Computed values

AgNi2Sc (space group #123), Hf on the Sc site, substituted fraction x = 1/8 by DFT-r2SCAN => substitution energy E_sub 0.5 eV
ordered In0.5Ga0.5Se (space group #156), Br on the Se site (site 4 of 4), substituted fraction x = 1/16 by MACE-MPA-0+D3(BJ) (machine-learned potential) => substitution energy E_sub -0.3 eV
InGaZnO4 (space group R3m), As substituting for Ga, 1 in 4 by PET-OMat-S (machine-learned potential) => substitution energy E_sub 3.1 eV
Nb2SSe3 (space group P-6m2), Sb substituting for Nb (site 1 of 3), 1 in 12 by rVV10 => substitution energy E_sub 3.6 eV
Ba3Sr (space group P-6m2), La substituting for Ba (next to 12 Ba), 1 in 27 by DFT-PBEsol => substitution energy E_sub 0.7 eV
Hf5Si3 (space group #193), Al on the Hf site (8-fold site), substituted fraction x = 1/20 by DFT-r2SCAN => substitution energy E_sub 1.2 eV
AlIn3P2Sb2 (space group #6), Sn on the P site (next to 1 Al and 3 In), substituted fraction x = 1/8 by DFT (LDA) (remark: doubtful: it includes the strain energy of another functional's geometry) => substitution energy E_sub 1.3 eV
BiSnRb (space group #186), Pb on the Sn site, substituted fraction x = 1/8 by r2SCAN+rVV10 => substitution energy E_sub 0.0 eV
Mg2BaGe2 (space group #139), Li on the Mg site, substituted fraction x = 1/10 by DFT-r2SCAN => substitution energy E_sub -0.1 eV
RhMoZrHf (space group #99), Pd on the Rh site, substituted fraction x = 1/8 by DFT-HSE06 => substitution energy E_sub 0.3 eV
Ti2WSiC4 (space group #156), Mo on the W site, substituted fraction x = 1/4 by DFT-r2SCAN => substitution energy E_sub -0.1 eV
BeH2O2 (space group P212121), As substituting for O (site 2 of 2), 1 in 16 by DFT-HSE06 => substitution energy E_sub 6.8 eV
A15 triniobium aluminide (space group #223), Mo on the Nb site, substituted fraction x = 1/24 by DFT-PBEsol => substitution energy E_sub 0.0 eV
wurtz-stannite CdAg2SiS4, As on the S site (site 1 of 3), substituted fraction x = 1/16 by vdW-DF-C09 (remark: doubtful: it includes the strain energy of another functional's geometry) => substitution energy E_sub 2.0 eV
GeAs2Te4 (space group #166), B on the Ge site, substituted fraction x = 1/4 by DFT (LDA) (remark: doubtful: it includes the strain energy of another functional's geometry) => substitution energy E_sub 2.7 eV
SnZn2Se4 (space group #121), In on the Sn site, substituted fraction x = 1/5 by r2SCAN+D3(BJ)-ATM (remark: doubtful: it includes the strain energy of another functional's geometry) => substitution energy E_sub 0.3 eV
V6GeSb (space group Pm-3), Zn substituting for Ge, 1 in 4 by DFT-HSE06 => substitution energy E_sub 2.4 eV
monoclinic arsenic selenide, I on the Se site (site 2 of 3), substituted fraction x = 1/24 by PET-OMat-S (machine-learned potential) (remark: doubtful: it includes the strain energy of another functional's geometry) => substitution energy E_sub 0.4 eV
NaCl-type indium phosphide, Te on the P site, substituted fraction x = 1/27 by MACE-MPA-0 (machine-learned potential) => substitution energy E_sub -0.5 eV
AgAuZrMg (space group #216), Hf on the Zr site, substituted fraction x = 1/8 by rMS-RPBEl (remark: doubtful: it includes the strain energy of another functional's geometry) => substitution energy E_sub 0.2 eV
AgIr2Mg6 (space group #164), Al on the Mg site (next to 4 Ir and 10 Mg), substituted fraction x = 1/24 by rev-vdW-DF2 (remark: doubtful: it includes the strain energy of another functional's geometry) => substitution energy E_sub -0.2 eV
Ga2SbS4 (space group #87), Ge on the Sb site, substituted fraction x = 1/4 by DFT (LDA) (remark: doubtful: it includes the strain energy of another functional's geometry) => substitution energy E_sub 0.1 eV
Hf4NbC2N3 (space group Cm), Cl substituting for C (site 1 of 2), 1 in 6 by PET-MAD-S 1.6 (machine-learned potential) => substitution energy E_sub 2.3 eV
In6ZnY (space group #123), Pb on the In site (site 1 of 2), substituted fraction x = 1/24 by r2SCAN+SOC (remark: doubtful: it includes the strain energy of another functional's geometry) => substitution energy E_sub 0.2 eV